DFT results

[r2SCAN+rVV10] Hf/h-BN free-standing monolayer with a pentagon-heptagon grain boundary, tilt angle 21.8°, homoelemental B-B bonds (one Hf atom), at its deepest site: h above the central plane of the sheet = -1.75 Å, electrons lost by Hf according to Bader charge analysis = 0.91 e, m_Hirshfeld(Hf) = 1.67 μ_B, total magnetic moment = 2 μ_B, nearest-neighbor Hf–B distance = 2.31 Å, nearest-neighbor Hf–N distance = 2.40 Å
[r2SCAN+rVV10] supported Ir4 cluster on SiO2(101) in the α-cristobalite phase (NH2 density 4.9 nm⁻²), lowest form found, unreacted with the surface (remark: this method missed its lab check; may include a change of the surface itself; rests on an intact structure that is metastable against reacting with the surface; the surface is metastable, as it has a lower form): average adatom–adatom binding energy per atom of the cluster, isolated-adatom reference (positive = attractive) = 1.11 eV, energy required to detach a single atom from the cluster onto the bare surface as an isolated adatom = 1.76 eV, per-atom energy with the bulk metal as zero = 3.42 eV, E_b/n relative to isolated gas-phase atoms (positive = bound) = 4.16 eV, splitting energy into 2-atom + 2-atom adsorbed clusters = 3.00 eV
[rev-vdW-DF2] adlayer of Cp on Si-terminated NbSi2(10-12), 1.53 nm² cell: work function at a coverage of 0.7 per nm² = 4.55 eV, average Bader charge per adsorbate at a coverage of 0.7 nm⁻² = -0.65 e, work function at a coverage of 1.3 per nm² = 4.23 eV, average Bader charge per adsorbate at a coverage of 1.3 nm⁻² = -0.66 e, work function at a coverage of 2.0 per nm² = 4.00 eV, average Bader charge per adsorbate at a coverage of 2.0 nm⁻² = -0.64 e
[scalar-relativistic r2SCAN] isolated neutral Fe–Fe diatomic system, lowest electronic state found, relative to the separate atoms (remark: not checked against measurements): E_int at R = 2 Å = -1.598 eV
[r2SCAN meta-GGA] c-Si, Nb_i, in its lowest form at each charge (remark: the spin is unsure): relaxation volume for q = +1, E_F at the VBM = 9.8 Å³, relaxation volume ΔV_rel of the +1 charge state, Fermi energy at the conduction band edge = 7.0 Å³, strain derivative of the defect formation energy, dE_f/dε, for biaxial tension in the (001) plane, q = +1, E_F at the VBM = -75 meV/%, strain sensitivity of the charged-state formation energy at the VBM, q = +1, uniaxial tensile stress along [110], signed per unit tensile strain = -35 meV/%
[r2SCAN-D4/SMD//B3LYP-D4 with 12 explicit outer waters] the aqueous equilibrium [WO2(C2H3O2)(OH)2(H2O)]⁻ ⇌ [WO2(C2H3O2)(OH)3]²⁻ + H⁺, ligand, in any protonation state: acetate (remark: the same calculation in ωB97M-V/SMD missed its lab check; the method's mean absolute error on like measurements is 2.6 log units): pKa value at 25 °C = 7.3
[ωB97M-V//ωB97X-D3(BJ)] the gas-phase dissociative ionization e⁻ + RuO3F2 → RuO2F2 + O⁺ + 2 e⁻ (remark: not checked against measurements; the double hybrid and the other functionals disagree; spin-contaminated): 0 K thermochemical threshold energy = 15.23 eV
[DD-r2SCAN] InGaZnO₄ [P2/m], Tc substituting for Ga, ordered cation arrangement, net magnetization 2 μB (q = +2), 3 μB (q = +1) (remark: such values missed their lab check): vertical transition energy for radiative electron capture, initial charge state +2 = 0.18 eV, vertical photoionisation energy for electron release from charge state +1 = 3.06 eV, E_em^vert (h⁺ capture, initial q = +1) = 1.02 eV, E_abs for hole photoemission to the valence band from q = +2 (vertical) = 3.91 eV
[CCSD(T)//PBE0-D3(BJ)] gas-phase reaction BHF2 → BF + HF (remark: not checked against measurements): Δ_rH(298 K) = 348.1 kJ/mol
[ωB97M-V//ωB97X-D3(BJ)] reactant complex of the gas-phase reaction HfCpCl3 + C6H5OH → Hf(OC6H5)Cl3 + CpH, singlet; second reactant: a molecular model of a phenolic hydroxyl; surface modeled: an oxidised carbon mask, or a resist (remark: not checked against measurements): enthalpy at 298 K with respect to the infinitely separated reactants = -39.2 kJ/mol
[r2SCAN + T-matrix and Boltzmann transport] rutile GeO2 [P4_2/mnm], Sb_Ge, charge +1, no free-carrier scattering, averaged over directions (remark: this method missed its lab check on dopants that give free carriers; the defect's scattering is probably a little low): number density of defects degrading the 300 K lattice thermal conductivity by 10% = 1.1e+20 cm^-3
[r2SCAN+rVV10//rev-vdW-DF2] reaction N2H4* → 2 NH2* on Mo(110) precovered with 1.7 PhEt per nm², 1.75 nm² cell, PhEt: ethylbenzene (remark: the same calculation in rev-vdW-DF2 missed its lab check on clean surfaces' barriers; the search may have missed a lower arrangement of the layer; the clean surface's cell may differ in width): difference in gas-referenced transition-state energy between the covered and clean surfaces (covered − clean) = 0.50 eV
[r2SCAN meta-GGA] Y5Al3C4 [P4/mbm], r2SCAN structure: product of bulk resistivity and electron mean free path for current along a, with constant mean free path = 38.5 ×10⁻¹⁶ Ω m², ρ₀λ product along c (constant mean free path approximation) = 23.9 ×10⁻¹⁶ Ω m², ratio λ/⟨σ⟩ of mean free path to direction-averaged conductivity (constant λ) = 32.0 ×10⁻¹⁶ Ω m²
[r2SCAN+rVV10//rev-vdW-DF2] the reaction HCl* → Cl* + H* on Mo/N-terminated β-Mo2N(001) (remark: not checked against measurements): reaction energy E_rxn, non-interacting separate adsorbates = -2.10 eV
[r2SCAN+rVV10] MeSH adsorbed on bare Rh(111), coverage 1.01 per nm², intact (remark: this method missed its lab check; at best metastable, as a reacted form is lower in r2SCAN+rVV10): adsorption energy, defined as E(adsorbate/surface) − E(surface) − E(free adsorbate) = -1.67 eV
[HSE06 ΔSCF on r2SCAN geometries] Ga2O3 in the amorphous phase, hydroxyl's O at interstitial H (charge +1) (remark: a learned potential made the glass; without the cell's charged background, about 0.2 eV higher per unit of positive charge; some sites include a lasting rearrangement of the glass): mean O 1s core-level binding-energy shift over 16 sites (relative to the O mean in the defect-free film) = 1.38 eV, minimum ΔE_B(O 1s) over 16 sites, referenced to the mean for O in the defect-free film = 0.75 eV, O 1s core-level binding energy shift relative to the O average in the defect-free film (maximum over 16 sites) = 1.94 eV
[RPBE on r2SCAN+rVV10 geometries] Cu adatom on a free-standing 1H-MoTe2 monolayer containing a single top-layer Te vacancy (remark: not checked against measurements; the highest hop lies on one face, not in the crossing): through-layer migration barrier for an atom landing on the upper face, relative to its landing site = 1.97 eV, E_b(bottom→top) through the sheet, referenced to the landing site = 0.24 eV
[r2SCAN with HSE06 band edges] alpha-GaN, Si_i, in the growth that favours it most, with chemical potentials relative to the elements of -1.24 eV for Si (remark: a lower state may be missing; not checked against measurements): formation energy (charge +2, Fermi level at VBM) = 3.51 eV, formation energy (charge 0, Fermi level at VBM) = 9.22 eV, ΔH_f (E_F = E_VBM + E_g/2) = 6.72 eV
[PBEsol on HSE06 geometries] zinc-blende GaAs [F-43m], H_i, charge 0, spin 1/2, about C3v symmetry, nucleus: H with 1 Ga at 1.68 Å and 1 As at 1.71 Å, part of the defect, 1.71 Å from the atom with the most spin (remark: this charge is never the stable one): ¹H isotropic hyperfine coupling constant = 27.0 MHz, ¹H anisotropic hyperfine constant b (A∥ = a + 2b) = 12.1 MHz, integrated spin magnetization in the atom's Voronoi volume = 0.114 electrons
[r2SCAN meta-GGA] amorphous ternary oxide containing indium and zinc in a mole ratio of 2 to 1, O atom (bonded to 2 In and 1 Zn at 1.98 to 2.19 Å), defect-free, quenched sample 2 (remark: such values missed their lab check; a learned potential made the glass; the sign means little, as η is near 1): ¹⁷O quadrupolar coupling constant C_Q = -2.67 MHz, asymmetry η_Q of the quadrupole coupling tensor = 1
[r2SCAN meta-GGA] single interstitial W atom in a-W2C, relaxed from the largest voids, mean over sites (remark: not checked against measurements; a learned potential made the glass; the glass settled further at some sites): incorporation energy with respect to bulk W = 1.11 eV
[PBEsol ΔSCF on r2SCAN+rVV10 geometries] pristine TiN (100) facet, surface Ti atom (bonded to 5 N, and to C of the adsorbate; 0.1 Å below the adsorbate-free surface's top heavy atom) beside reacted SiMe3Cl (split into C3H9Si (on N and Ti) and Cl (on Ti)), coverage 0.86 per nm² (remark: its lab check passed, but had no case like this; other products may be lower): Ti 2p3/2 binding energy shift relative to the substrate peak = -0.03 eV
[RPBE//rev-vdW-DF2] O2 adsorbed on Ru(0001) precovered with 1.9 chd per nm², 1.59 nm² cell, chd: 1,3-cyclohexadiene (remark: the same calculation in rev-vdW-DF2 missed its lab check on clean surfaces; an adsorbed state may be short-lived; only a state on top of the layer, and a chemisorbed one may have been missed): energy of adsorption (negative = exothermic) = -0.02 eV
[DFT (PBEsol)] interstitial F at the coincidence interface of C54 TiSi2(001) with Si-terminated 3C-SiC(111), one solute atom per 0.59 nm², matched at 3:7 surface cells, rotated by 10.7°, SiC strained by 1.6% and 1%, with a the shortest axis and c the longest (remark: not checked against measurements; an idealized interface, with no sites tried inside the SiC): most negative segregation energy from an interstitial site in bulk TiSi2 (negative if segregation is favoured) = -1.83 eV
[harmonic transition-state theory on r2SCAN+rVV10//rev-vdW-DF2] decomposition of adsorbed Al(C2H5)Cl2 to adsorbed AlCl2 and adsorbed C2H5 on Al/Ir-terminated IrAl(110) (remark: the same calculation in rev-vdW-DF2 missed its lab check on barriers; an earlier saddle may be higher): log10 of the rate constant of the forward reaction in s⁻¹ at 200 °C = 10.8, log10 of the rate constant of the forward reaction in s⁻¹ at 300 °C = 11.0, log10 of the rate constant of the forward reaction in s⁻¹ at 400 °C = 11.2, log10 of the backward rate constant in site⁻¹ s⁻¹ at 300 °C and unit coverages = 8.2, base-10 logarithm of the reactive sticking coefficient at 300 °C = 0.0
[HSE06-D3(BJ)//r2SCAN+rVV10] amorphous Ta2O5 surface with an OH density of 4.7 nm⁻², reaction O-[C4H12NSi]* + HfCl4 → O-HfCl3* + [C4H12NSi]Cl at a full inhibitor layer of bis(dimethylamino)dimethylsilane (bound by SiMe2(NMe2)2 + H* → SiC4H12N* + C2H7N; 3.1 per nm²), less one molecule per cell,, 1.27 nm² cell (remark: not checked against measurements; one patch of a glass that a learned potential made; the slab has a lower form): ΔE_TS (vs. separated reactants) = 0.69 eV, reaction energy from the separated reactants to the adsorbed products = -0.69 eV
[PBE0-D3(BJ)/SMD//B3LYP-D4] reaction of H3O⁺(aq) with the SiCN model cluster Si(NH2)3-N(CH3)2 that hydrolyzes the Si–N bond, 3 further explicit waters, etchant at 1 mol/L, associative path (remark: this method missed its lab check): G(reactant complex) − G(separated reactants) at 25 °C = -46.4 kJ/mol, Gibbs free energy of the first transition state (Si-O bond formation) relative to the separated reactants at 25 °C = -14.1 kJ/mol, G(first intermediate, adduct) − G(separated reactants) at 25 °C = -24.9 kJ/mol, ΔG‡ of TS2 (3 H transfers) measured from the separated reactants at 25 °C = -18.3 kJ/mol, ΔG of the second intermediate vs. separated reactants (adduct, 25 °C) = -94.3 kJ/mol, relative Gibbs energy of TS3 (Si-N scission and H transfer, 25 °C, separated reactants = 0) = -59.5 kJ/mol
[ωB97X-D3(BJ)] gaseous LaH3⁺, doublet, rearranged, cation of: lanthanum trihydride: zero-point vibrational energy (ZPVE) = 0.484 eV
[ωB97X-D3(BJ)] gaseous WCl5(OMe2)⁻, triplet, anion of: pentachloro(dimethyl ether)tungsten: largest chlorine–tungsten–oxygen bond angle = 178 degrees
[LDA on r2SCAN+rVV10 geometries] a shorted capacitor of polar (Pca21) ZrO2 (001) between LaO-ended LaNiO3(001) electrodes, 8 cation planes thick, cubic perovskite LaNiO3 strained to fit the film, abrupt single-domain model, polarization counted from cubic fluorite (remark: the same calculation in HSE06 missed its lab check; the electrode is strained by up to 5.7%; an electrode reconstructed): n-type SBH (polarization away from the interface) = 2.45 eV, conduction-band offset from the electrode Fermi level (P toward the interface) = 2.14 eV, hole barrier height for polarization directed away from the interface = 1.32 eV, hole Schottky barrier height with polarization pointing toward the interface = 1.62 eV
[LAK on r2SCAN geometries] amorphous ternary oxide containing indium and gallium in a mole ratio of 3 to 1, Ga atom (bonded to 4 O; 3.11 Å from the defect) at interstitial H (charge -1; as H on metal; nearest metals In at 1.8 Å, In at 2.0 Å, Ga at 2.8 Å, In at 3.0 Å and Ga at 3.1 Å) (remark: such values missed their lab check; a learned potential made the glass; usually not the lowest form at this charge): gallium-71 quadrupolar coupling C_Q = 17.1 MHz
[LAK on r2SCAN geometries] Si3Ge (P-4m2) containing 1.5×10²¹ Te atoms/cm³ in place of 12.5% of the Ge atoms, ordered alloy, periodic array of neutral dopants, at the undoped r2SCAN lattice, no spin-orbit coupling (remark: not checked against measurements): conduction band edge shift ΔE_c on doping (lowest split level) = -0.575 eV, lowest-sublevel spectral weight of the split conduction band minimum (CBM) = 76 %, dopant-induced shift of the second-lowest CBM sublevel = 0.225 eV, spectral weight carried by the second-lowest level arising from the conduction-band-edge splitting = 19 %